Al2MoTi (space group Imm2) by MACE-MPA-0 (machine-learned potential) -> lowest optical phonon at the zone centre (negative if imaginary) 123.4 cm⁻¹
Ge2Mn2Y (space group I4/mmm) by GGA-PBEsol -> lowest optical phonon at the zone centre (negative if imaginary) 135.7 cm⁻¹
CaGaN3Sr2 (space group P4/mmm) by SevenNet-l3i5 (machine-learned potential) -> volume 18.8 Å³ per atom
Ag2AuMg3Pd6 (space group C2/m) by r²SCAN -> lattice constant a 9.440 Å, lattice constant b 5.843 Å, lattice constant c 6.920 Å, density 9.833 g/cm³, mean distance to the nearest neighbour 2.764 Å, β of the conventional cell 95.94 °
Ni2Re (space group Cmcm) by r²SCAN -> density 14.29 g/cm³, mean distance to the nearest neighbour 2.502 Å, lattice constant a 7.583 Å, lattice constant b 4.425 Å, lattice constant c 4.205 Å, mean distance from the Re site to its 12 nearest neighbours 2.559 Å
HS2Ta (space group R3m) by r2SCAN+D3(BJ) -> volume 15.0 Å³ per atom
cubic FeSbV, (001) plane strained biaxially by -1.6% by GGA-PBEsol -> density 8.263 g/cm³, mean distance to the nearest neighbour 2.462 Å, shortest distance from V to its first shell of neighbours 2.462 Å, longest distance from V to its first shell of neighbours 2.462 Å, strain normal to the (001) plane 1.251 %
PtS4Se2Ta2 (space group C2/m) by rVV10 -> formation energy -0.86 eV per atom
BaCa2OSb2Sr (space group I4mm), (001)-plane biaxial strain: -3.6%, cell clamped out of plane by SevenNet-0 (machine-learned potential) -> energy relative to the unstrained cell 24.58 meV/atom, mean in-plane stress, positive in tension -4.025 GPa
CaS2Se3Sn4 (space group Cm) by GGA-PBEsol (remark: without LO-TO splitting) -> highest zone-center phonon frequency 212 cm⁻¹
AgHf2Pd (space group Fm-3m) by vdW-DF2 -> formation energy -0.20 eV per atom
AgCu (space group I41/amd) by HSE12s -> bulk modulus 94 GPa
Cd3Mg2S4Se (space group R3m), (10-10) plane strained biaxially by +1.5% by MACE-MPA-0 (machine-learned potential) -> energy relative to the unstrained cell 2.520 meV/atom, mean in-plane stress, positive in tension 1.049 GPa
HfPt4S10 (space group C2/m) by r2SCAN+rVV10 -> volume 20.0 Å³ per atom
AgCa2CuS4 (space group C2/m) by HSE -> computed smallest direct gap 1.126 eV, shear modulus (Hill average) 25.71 GPa, Young's modulus (Hill average) 66.53 GPa, Poisson's ratio (Hill average) 0.294, longitudinal speed of sound in a polycrystal 4.867 km/s, transverse speed of sound in a polycrystal 2.630 km/s
C5Mo2W3 (space group Amm2) by r²SCAN -> electron-phonon coupling constant λ 0.167, electrons' mean free path at 300 K 22.55 nm
Ga2LaZn (space group R-3m) by AM05 -> volume 21.0 Å³ per atom
full-Heusler AlHfRh2 by r²SCAN -> volume 15.3 Å³ per atom
Be2Zn2Se3Te (space group R3m) by HSE -> computed band gap 1.90 eV
Ir2Nb (space group I4/mmm) by HSE (remark: doubtful: it relaxed to a cell whose proportions differ from the given one's by over 8%) -> elastic constant C44 62.64 GPa
SiSnZr6 (space group Pm-3) by HSE -> volume 21.1 Å³ per atom
Mg2PdH4 (space group I4/mmm) by PET-MAD-S 1.6 (machine-learned potential) -> volume 9.0 Å³ per atom
AsH (space group Ama2) by DFT-LDA -> computed smallest direct gap 0.507 eV
TiIrZnAl (space group F-43m) by rVV10 -> Poisson's ratio (Hill average) 0.388